DFT results

Q: What does r²SCAN give for the (0001) surface of Mg3La (P63/mmc) (10.5 Å film)?
A: The calculated VBM–CBM gap is 0.0 eV.
Experimentally, bulk Mg3La (Fm-3m) has a band gap of 0 eV (a metal, no gap).

Q: What does HISS give for the (100) face of Ca2ZrO4 (No. 55) (14.2 Å thick)?
A: The electron affinity χ is 2.9 eV.

Task: estimate the rVV10 result for Hf3TiTe8 (R-3m) (remark: without LO-TO splitting).
Answer: highest optical phonon frequency at Γ 200 1/cm

Task: estimate the DD-r2SCANH result for ScRhZn4 (F-43m).
Answer: calculated maximum bandgap in the neighbourhood of the Fermi energy 0.570 eV and calculated HOMO-LUMO gap 0.570 eV

Task: estimate the revM11 result for ZnAl2SnN4 (Pm).
Answer: calculated maximum bandgap in the neighbourhood of the Fermi energy 7.761 eV and calculated HOMO-LUMO gap 7.761 eV

Task: estimate the LDA result for Au substituting for Rh in MnRhSi (Pnma) (1 in 8).
Answer: electronic density of states near the Fermi level (within about 0.4 eV) 0.586 states/eV per atom, spin polarisation of the electronic states near the Fermi level -34.34 %, total spin magnetic moment of the cell 27.06 Bohr magnetons and largest on-site spin moment 3.338 Bohr magnetons

Task: estimate the PBEsol result for Mg2InAsN4 (No. 31) (remark: doubtful).
Answer: directionally averaged hole effective mass (harmonic mean) 1.521 m0

Q: What does r²SCAN give for Pd8Al (No. 139)?
A: The formation energy is -0.3 eV per atom.